Task: estimate the r²SCAN result for FeSc2C2 (C2/m).
Answer: shear modulus 73 GPa and Young's modulus 182 GPa

Task: estimate the r²SCAN+rVV10 result for a film of HoS(100) on AlGaAs2(100) [zincblende (110)].
Answer: shortest distance across 2.86 Å and interface dipole -2.58 eV

Q: What does r²SCAN+rVV10 with HSE06 band edges give for the Zr(10-11)/NaLuS2(0001) interface, lattice match 2 (remark: this method failed a lab check: a barrier's change between two metals on one substrate)?
A: The electron barrier is 0.506 eV and the hole barrier is 2.74 eV.

Task: estimate the r²SCAN+rVV10 with HSE06 band edges result for monolayer Ca(OH)2 stacked on monolayer MoSi2N4.
Answer: electron barrier from the lower sheet into the upper 2.63 eV

Q: What does r²SCAN+rVV10 give for a film of HfMo2(111) on FePt(101)?
A: The work of separation is 4.73 J/m², the shortest distance across is 2.47 Å and the contact potential is -1.17 eV.

Task: estimate the r²SCAN+rVV10 result for a film of Ta2GaC(0001) on MgO(100).
Answer: shortest distance across 2.48 Å and interface dipole 2.58 eV

Task: estimate the r²SCAN+rVV10 result for a film of Au(111) on SrCl2(111).
Answer: shortest distance across 2.92 Å and interface dipole 0.555 eV

Task: estimate the r²SCAN+rVV10 with HSE06 band edges result for cubic GaN(110) grown on SrCaSi(100).
Answer: valence offset (film less substrate) -1.74 eV and conduction offset (film less substrate) 0.419 eV

Task: estimate the r²SCAN result for Co3Ti deposited on a-Al2O3 (remark: a learned potential made the glass).
Answer: work function of the parted electrode 3.85 eV and unrelaxed work of separation 2.23 J/m²

Task: estimate the r²SCAN+rVV10 with HSE06 band edges result for Ge(111) grown on SrF2(111).
Answer: valence offset (film less substrate) 4.60 eV and conduction offset (film less substrate) -3.80 eV

Task: estimate the r²SCAN+rVV10 result for Fm-3m Rh2P(110) on P-43m Cu3TaSe4(110) (remark: this method failed a lab check: work of separation).
Answer: work of separation 1.18 J/m²

Q: What does r²SCAN+rVV10 give for Fm-3m TiN(100) on I4/mmm Sm2O2Te(103) (remark: this method failed a lab check: work of separation)?
A: The work of separation is 0.960 J/m².